{"compound": "diamond cubic Si", "space_group": "Fd-3m", "system": "Mn on Si's site, charge 0, spin 3/2, about C3v symmetry, nucleus: Si with 4 Si at 2.35 to 2.37 Å, 3.84 Å from the atom with the most spin, mean of 6 alike", "method": "HSE06 hybrid DFT", "remark": "may be spin-contaminated", "site spin magnetisation (Voronoi-cell integration) [electrons]": -0.019, "PAW-sphere s spin population of the atom [electrons]": 0.001, "p contribution to the site's PAW-sphere spin magnetisation [electrons]": -0.006, "d-orbital spin population in the atom's PAW sphere [electrons]": -0.002}